We ran r2SCAN on MnCoIr6 (P4/mmm) and found that its ρ × λ (worst axis) is 9.50 ×10⁻¹⁶ Ω m² and its degree of spin polarization of the current is -13 %.
We ran r2SCAN on Pt6Sr2SbAs (Pmmn) and found that its ρ × λ (worst axis) is 23.8 ×10⁻¹⁶ Ω m².
We ran r2SCAN on NiAs-type BeTe (P63/mmc) and found that its ρ × λ (worst axis) is 68.4 ×10⁻¹⁶ Ω m².
We ran r2SCAN on BiTiHfAs (P-6m2) and found that its ρ × λ (worst axis) is 52.9 ×10⁻¹⁶ Ω m².
When GaScGe (Cmcm) is calculated with r2SCAN, the ρ × λ (worst axis) is 17.9 ×10⁻¹⁶ Ω m².
We ran r2SCAN on Co4Ba2Ge3As (Amm2) and found that its ρ × λ (worst axis) is 116 ×10⁻¹⁶ Ω m².
When Zr2GeN (P63/mmc) is calculated with r2SCAN, the ρ × λ (worst axis) is 26.4 ×10⁻¹⁶ Ω m².
When Zn16Sc2Ge (R3m) is calculated with r2SCAN, the ρ × λ (worst axis) is 20.8 ×10⁻¹⁶ Ω m².
When TiRhMnSe4 (Cm) is calculated with r2SCAN, the ρ × λ (worst axis) is 105 ×10⁻¹⁶ Ω m² and the degree of spin polarization of the current is -56 %.
When Al2Cu3Ca2 (C2/m) is calculated with r2SCAN, the ρ × λ (worst axis) is 35.7 ×10⁻¹⁶ Ω m².
We ran r2SCAN on TaMo5 (Cmmm) and found that its ρ × λ (worst axis) is 9.13 ×10⁻¹⁶ Ω m².
We ran r2SCAN on Ni2Sr2As2N (C2/m) and found that its ρ × λ (worst axis) is 60.5 ×10⁻¹⁶ Ω m².
When PtRu4Y5 (P4/mmm) is calculated with r2SCAN, the ρ × λ (worst axis) is 13.8 ×10⁻¹⁶ Ω m².
We ran r2SCAN on Sc4YAs5 (Immm) and found that its ρ × λ (worst axis) is 60.9 ×10⁻¹⁶ Ω m².
We ran r2SCAN on Au2NaFr2 (C2/c) and found that its ρ × λ (worst axis) is 72.1 ×10⁻¹⁶ Ω m².
When ScLaTe2 (R-3m) is calculated with r²SCAN+rVV10, the ρ × λ (worst axis) is 15.5 ×10⁻¹⁶ Ω m².
When Ga3Mg8 (P-1) is calculated with r2SCAN, the ρ × λ (worst axis) is 19.3 ×10⁻¹⁶ Ω m².
When GaCaSr2 (P4/mmm) is calculated with r2SCAN, the ρ × λ (worst axis) is 24.8 ×10⁻¹⁶ Ω m².
We ran r2SCAN on Ni4MgCa5 (C2/m) and found that its ρ × λ (worst axis) is 29.7 ×10⁻¹⁶ Ω m².
When YbRuIrGe2 (I-4m2) is calculated with r2SCAN, the ρ × λ (worst axis) is 21.1 ×10⁻¹⁶ Ω m² and the degree of spin polarization of the current is 40 %.
When CuAg4Cl7 (Cm) is calculated with r²SCAN+U+rVV10, the ρ × λ (worst axis) is 451 ×10⁻¹⁶ Ω m² and the degree of spin polarization of the current is 9 %.
When Rh3CuZn2 (Cmmm) is calculated with r2SCAN, the ρ × λ (worst axis) is 9.65 ×10⁻¹⁶ Ω m² and the degree of spin polarization of the current is 29 %.
We ran r2SCAN on ZnScGe (Pnma) and found that its ρ × λ (worst axis) is 23.1 ×10⁻¹⁶ Ω m².
When Cu3Zr2Mg (P-3m1) is calculated with r2SCAN, the ρ × λ (worst axis) is 25.5 ×10⁻¹⁶ Ω m².
When CaMg2Rh (Pnma) is calculated with r2SCAN, the ρ × λ (worst axis) is 20.7 ×10⁻¹⁶ Ω m².
We ran r2SCAN on Sn2Zn2La (I4/mmm) and found that its ρ × λ (worst axis) is 20.6 ×10⁻¹⁶ Ω m².
We ran r2SCAN on SnRh2Ca2 (P4/mbm) and found that its ρ × λ (worst axis) is 19.0 ×10⁻¹⁶ Ω m².
When GaPtTi2 (P4/mmm) is calculated with r2SCAN, the ρ × λ (worst axis) is 17.8 ×10⁻¹⁶ Ω m².
We ran r2SCAN on SrRh4B (P6/mmm) and found that its ρ × λ (worst axis) is 12.4 ×10⁻¹⁶ Ω m².
When Ni3FeTi8 (P4/mmm) is calculated with r2SCAN, the ρ × λ (worst axis) is 26.2 ×10⁻¹⁶ Ω m².
When In2La5Se2 (Cmce) is calculated with r²SCAN+rVV10, the ρ × λ (worst axis) is 37.2 ×10⁻¹⁶ Ω m².
We ran r2SCAN on In4Mg3La (P4/mmm) and found that its ρ × λ (worst axis) is 18.0 ×10⁻¹⁶ Ω m².